| compound | symmetry | system | method | remark | result |
|---|---|---|---|---|---|
| Cd5Se3Te4Zn2 | No. 1 | Mg-on-Cd substitution (site 5 of 5), 1 in 10 | r2SCAN meta-GGA | - | theoretical largest spacing between adjacent energy levels near the Fermi level 1.151 eV; theoretical occupied-unoccupied gap 1.151 eV |
| Mg3CdZn4O8 | P3m1 | neutral Zn-on-Mg antisite (site 2 of 3), 48-atom cell | AK13 | - | theoretical largest spacing between adjacent energy levels near the Fermi level 1.657 eV; theoretical occupied-unoccupied gap 1.657 eV |
| In5N2P3 | No. 8 | neutral In vacancy defect (site 2 of 5), 30-atom cell | HSE06 hybrid DFT | - | theoretical largest spacing between adjacent energy levels near the Fermi level 0.200 eV; theoretical occupied-unoccupied gap 0.000 eV |
| Ge2LuO8Ta | No. 82 | neutral Ge vacancy defect (site 2 of 2), 24-atom cell | HSE06 hybrid DFT | - | theoretical largest spacing between adjacent energy levels near the Fermi level 2.374 eV; theoretical occupied-unoccupied gap 2.374 eV; total magnetic moment per cell 4 μ_B; largest single-site spin moment (m_max) 0.818 μ_B |
| Mg2Y3CrS8 | R-3m | neutral Mg vacancy, 28-atom cell | HSEsol | - | theoretical largest spacing between adjacent energy levels near the Fermi level 1.156 eV; theoretical occupied-unoccupied gap 0.000 eV; total magnetic moment per cell 4 μ_B; largest single-site spin moment (m_max) 3.068 μ_B |
| AsBi3S3 | No. 11 | - | HSE06 hybrid DFT | - | theoretical largest spacing between adjacent energy levels near the Fermi level 0.870 eV; theoretical occupied-unoccupied gap 0.870 eV |
| MgTiF6 | Fm-3m | Bi substituting for Mg, 1 in 4 | r2SCAN meta-GGA | - | theoretical largest spacing between adjacent energy levels near the Fermi level 3.938 eV; theoretical occupied-unoccupied gap 0.000 eV |
| AsMg8O2S5 | No. 8 | far pair | HSE06 hybrid DFT | - | theoretical largest spacing between adjacent energy levels near the Fermi level 1.449 eV; theoretical occupied-unoccupied gap 1.175 eV; total magnetic moment per cell 2 μ_B; largest single-site spin moment (m_max) 0.469 μ_B; energy change ΔE on forming the pair from isolated defects 0.071 eV |
| GeSi11 | No. 21 | Bi-on-Ge substitution, 1 in 4 | optB88-vdW | - | theoretical largest spacing between adjacent energy levels near the Fermi level 0.605 eV; theoretical occupied-unoccupied gap 0.000 eV |
| gallium aluminum phosphide (Ga3Al2P5) | No. 5 | - | HSE06 hybrid DFT | - | theoretical largest spacing between adjacent energy levels near the Fermi level 2.287 eV; theoretical occupied-unoccupied gap 2.287 eV |
| F3Ge3O4P | No. 1 | neutral F interstitial, 33-atom cell | WC | doubtful | theoretical largest spacing between adjacent energy levels near the Fermi level 2.053 eV |
| BaLaAgS3 | C2/m | neutral La-on-Ag antisite, 36-atom cell | vdW-DF2 | doubtful: the moment doesn't fit the electron count, so bands are partly filled on this k-mesh | theoretical largest spacing between adjacent energy levels near the Fermi level 1.400 eV; theoretical occupied-unoccupied gap 0.000 eV |
| MgS5Te3Zn7 | No. 8 | Bi-on-S substitution (site 4 of 5), 1 in 10 | SOGGA | doubtful: the moment doesn't fit the electron count, so bands are partly filled on this k-mesh | theoretical largest spacing between adjacent energy levels near the Fermi level 0.447 eV; theoretical occupied-unoccupied gap 0.000 eV |
| CaO4Cl2 | - | sheet | HSE06 hybrid DFT | - | theoretical largest spacing between adjacent energy levels near the Fermi level 4.775 eV; theoretical occupied-unoccupied gap 4.775 eV |
| LaAuS2 | Pc | neutral S vacancy (next to 2 Au), 32-atom cell | evGW0@r²SCAN | - | theoretical largest spacing between adjacent energy levels near the Fermi level 3.085 eV; theoretical occupied-unoccupied gap 3.085 eV |
| La2MgO6Si | No. 87 | - | DD-PBE0 | - | theoretical largest spacing between adjacent energy levels near the Fermi level 5.290 eV; theoretical occupied-unoccupied gap 5.290 eV |